Simulation summary

Within HSE06 (relaxed in HSE06), N on O's site in amorphous InGaZnO4 of low density (5.53 g/cm³) (at an O site originally bonded to Ga at 1.86 Å, Zn at 1.96 Å, In at 2.11 Å) (remark: a learned potential made the glass; not checked against measurements, and a related check on crystals missed; the RPA puts such levels lower in energy; one site in one model) is found to have a (+/-) transition level below the conduction band of 0.90 eV.
The reaction Mo(C6H6)(C6H6·H)* + H2 → Mo(C6H6·H)(H2)* + C6H6 (with further changes of bonds, with the co-reactant's H-H bond parted) on amorphous SiO2 with 4.1 OH per nm², carrying the product of O-H* + Mo(C6H6)2 → O-Mo(C6H6)(C6H6·H)* (1.45 nm² periodic slab, gas held at 10 Pa) was studied in transition-state theory on HSE06-D3(BJ)//r2SCAN+rVV10 (remark: not checked against measurements; a lower path may exist; from a constrained structure, not a true saddle; one patch of a glass that a learned potential made; the precursor's own reaction is doubtful; the slab has a lower form; with estimated vibrations), where its base-10 logarithm of the unimolecular rate constant from the adsorbed state in s⁻¹ at 250 °C equals 0.1.